monoclinic hafnium oxide, Sc–Mg defect pair (Sc<sub>Hf</sub>–Mg<sub>Hf</sub>), charge 0, spin 1/2, about C1 symmetry, nucleus: O with 1 O at 1.33 Å, 1 Mg at 2.28 Å and 1 Hf at 2.31 Å, 1.33 Å from the atom with the most spin by PBEsol on HSE06 geometries (remark: the sign means little, as η is near 1) -> C<sub>Q</sub>(¹⁷O) 13.5 MHz